{"compound": "FeCoNi2B2", "space_group": "Fmm2", "method": "PET-OMat-S (machine-learned potential)", "energy of mixing from FeNiB and CoNiB in the Fmmm structure [meV/atom]": -2.323}